Computed values

HSE06-D3(BJ)//r2SCAN+rVV10 with a ωB97M-V cluster correction run on α-cristobalite SiO₂(101) surface with 4.9 single silanol groups/nm², reaction O-Sn(OMe)3* + NH3 → O-Sn(NH2)(OMe)2* + MeOH (co-reactant's ligand exchange; following O-H* + Sn(OMe)4 → O-Sn(OMe)3* + MeOH; the grafted Sn is bonded to one O and one OH of the surface), A_cell = 1.63 nm² (remark: r2SCAN+rVV10 missed its lab check on barriers) finished: activation barrier (from the adsorbed state) = 0.79 eV, transition-state energy (relative to the separated reactants) = -0.33 eV, reverse barrier (from the adsorbed products) = 0.13 eV, overall barrier (largest rise from any state to a later one, desorption included) = 1.55 eV
HSE06-D3(BJ)//r2SCAN+rVV10 run on 2×1-reconstructed Si(001) with all other surface sites terminated by Cl, reaction I* + H* → HI(g) (recombinative desorption) at the two atoms of one dimer (Ge-I and Ge-H), A_cell = 2.36 nm² (remark: r2SCAN+rVV10 missed its lab check on barriers) finished: activation barrier = 1.71 eV, reverse barrier (from the adsorbed products) = 0.11 eV, overall barrier (largest rise from any state to a later one, desorption included) = 2.49 eV
r2SCAN+rVV10 run on Si(001)-(2×1), bare except at the reaction site, reaction SbH2* → SbH* + H* (decomposition of an adsorbed fragment; the group's H moves to a surface Si atom that is three or more bonds from its site, and its Sb atom bonds to a surface Si atom that is bonded to its site) at the two atoms of one dimer (Si-SbH2 and Si-H), in-plane supercell area 2.36 nm² (remark: this method missed its lab check on barriers; a bare dimer is flat rather than buckled in some state; a spin crossing wasn't calculated; its electronic state is in doubt; the forward barrier counts from a state in which a bond has already changed) finished: activation barrier (from an intermediate) = 0.70 eV, reverse barrier (from an intermediate) = 0.70 eV
rev-vdW-DF2//r2SCAN+rVV10 run on hydroxylated α-Al₂O₃(0001) (15.3 bridging OH nm⁻²), reaction O-SiH3* + H2O → O-SiH2(OH)* + H2 (co-reactant's ligand exchange; following O-H* + SiH3(NiPr2) → O-SiH3* + HNiPr2; the grafted Si is bonded to one O of the surface), A_cell = 1.37 nm² (remark: r2SCAN+rVV10 missed its lab check on barriers) finished: activation barrier (from the adsorbed state) = 1.62 eV, transition-state energy (relative to the separated reactants) = 0.98 eV, reverse barrier (from the adsorbed products) = 2.21 eV
RPBE//r2SCAN+rVV10 run on (110) face of GaAs with no preadsorbed species, etch step *AsH2 + *AsH → *As + AsH3(g) (AsH3 forming from AsH2 and a neighbouring AsH; once the site has reacted with 3 HCl), A_cell = 1.35 nm² (remark: not checked against measurements; the initial surface may have a lower form) finished: activation barrier = 1.38 eV
rev-vdW-DF2//r2SCAN+rVV10 run on (110) surface of germanium with every outermost atom terminated by a single hydrogen atom, etch step (*Ge)(*GeH)2GeH + H2(g) → (*GeH)2GeH2 + *GeH (H2 breaking the Ge-Ge back bond), A_cell = 1.36 nm² (remark: r2SCAN+rVV10 missed its lab check on barriers) finished: activation barrier (from the adsorbed state) = 2.30 eV, transition-state energy (relative to the separated reactants) = 2.27 eV, reverse barrier = 1.66 eV
r2SCAN on r2SCAN+rVV10 geometries run on GeSe glass, reaction Ge-Ge + NH3 → Ge-NH2 + H-Ge of one molecule with one Ge-Ge bond, at a 2.64 Å bond chosen as representative, where the Ge under attack is bound to 2 Se and 1 Ge and the departing Ge to 2 Se and 2 Ge, the latter's back bonds at 109°, 111° and 131° to the bond (remark: barely checked against measurements; a learned potential made the glass; other bonds change too; probably about 0.2 eV too low, to judge by coupled cluster on molecules) finished: activation barrier (from the molecule's lowest state beside the bond) = 1.93 eV
PBE0-D3(BJ) on r2SCAN+rVV10 geometries run on silicon-rich hydrogenated amorphous silicon nitride (SiN:H) with 13% H (modelled as Si52N56H16), reaction Si-H + NH3 → Si-NH2 + H2 of one molecule with one Si-H bond, at one 1.48 Å bond picked for a low transition state, with the attacked Si bonded to 1 H and 3 N, and the leaving H to 1 Si (remark: barely checked against measurements; the glass is a bond-switching model; other bonds change too; probably about 0.2 eV too low, to judge by coupled cluster on molecules; includes the molecule's move from another atom, where it may react more easily; a higher saddle may lie on the way) finished: activation barrier (from the molecule's lowest state beside the bond) = 1.43 eV
r2SCAN+rVV10 run on Ge(001)-(2×1), bare except at the reaction site, reaction F* + H* → HF(g) (recombinative desorption) at facing atoms of two dimer rows (Ge-F and Sn-H), in-plane supercell area 2.56 nm² (remark: this method missed its lab check on barriers) finished: activation barrier = 1.45 eV, reverse barrier (from the adsorbed products) = 0.80 eV
HSE06-D3(BJ)//r2SCAN+rVV10 with a CCSD(T) cluster correction run on β-Si₃N₄(0001) with surface group densities of 6.0 nm⁻² for NH₂ and 6.0 nm⁻² for NH, etch step (*N)2(*NH)Si(CF3) + HCl(g) → (*N)2(*NH)SiCl + CHF3(g) (HCl replacing CF3), A_cell = 1.50 nm² (remark: r2SCAN+rVV10 missed its lab check on barriers; a higher saddle may lie on the way; a proton is already shared or passed in the adsorbed state) finished: activation barrier (from the adsorbed state) = 3.32 eV
ωB97M-V//r2SCAN+rVV10 run on LiF (100), ligand transfer F* + Hhfac → hfac* + HF, which hands hfac to a top Li atom (originally bonded to 5 F), 1.18 nm² slab cell (remark: r2SCAN+rVV10 missed its lab check on barriers; a lower path may exist; no saddle was found; the barrier may be largely the molecule's release from another site; the product has a lower form) finished: activation barrier (from the adsorbed state) = 1.86 eV
rev-vdW-DF2//r2SCAN+rVV10 run on bare InP(110), etch step CH2F2(g) → CH2F (on 1 P) + F (on 1 In) (CH2F2 breaking its C-F bond), 1.47 nm² cell (remark: not checked against measurements) finished: activation barrier (from the adsorbed state) = 0.85 eV, transition-state energy (relative to the separated reactants) = 0.55 eV, reverse barrier = 1.54 eV, overall barrier (largest rise from any state to a later one) = 0.85 eV
ωB97M-V//r2SCAN+rVV10 run on otherwise bare InSb(110), reaction H2(g) + CH3* → H* + CH4(g) (exchange with a surface group; the molecule's H atom bonds to the surface group's C atom, and the rest of the molecule stays on the surface) at a surface In atom, adjacent Sb-H group, surface supercell of 1.80 nm² (remark: not checked against measurements) finished: activation barrier (from the adsorbed state) = 1.70 eV, transition-state energy (relative to the separated reactants) = 1.59 eV, reverse barrier (from the adsorbed products) = 1.96 eV, overall barrier (largest rise from any state to a later one, desorption included) = 1.70 eV
rev-vdW-DF2//r2SCAN+rVV10 run on otherwise clean GaN(10-10), reaction SiH3* → SiH2* + H* (decomposition of an adsorbed fragment; the group's H moves to a surface Ga atom that is three or more bonds from its site, and its Si atom bonds to a surface N atom that is two bonds from its site) at two bonded surface atoms (Ga-H and N-SiH3), 1.32 nm² cell (remark: r2SCAN+rVV10 missed its lab check on barriers) finished: activation barrier = 1.21 eV, reverse barrier = 0.60 eV
rev-vdW-DF2//r2SCAN+rVV10 run on hydroxylated m-HfO₂(-111) (2.3 terminal OH nm⁻², 2.3 bridging OH nm⁻²), reaction O-H* + O-WF5* → (O)2WF4* + HF (later ligand exchange; following O-H* + WF6 → O-WF5* + HF; the grafted W is bonded to two O of the surface), A_cell = 1.31 nm² (remark: r2SCAN+rVV10 missed its lab check on barriers) finished: activation barrier = 1.27 eV, reverse barrier (from the adsorbed products) = 0.05 eV, overall barrier (largest rise from any state to a later one, desorption included) = 1.83 eV
RPBE//r2SCAN+rVV10 run on otherwise bare InN(10-10), reaction NH2* → NH* + H* (decomposition of an adsorbed fragment; the group's H moves to a surface N atom that is three or more bonds from its site, and its N atom bonds to a surface In atom that is two bonds from its site) at two bonded surface atoms (In-NH2 and N-H), in-plane supercell area 1.61 nm² (remark: r2SCAN+rVV10 missed its lab check on barriers; the surface rearranged as it relaxed) finished: activation barrier = 1.44 eV, reverse barrier = 1.28 eV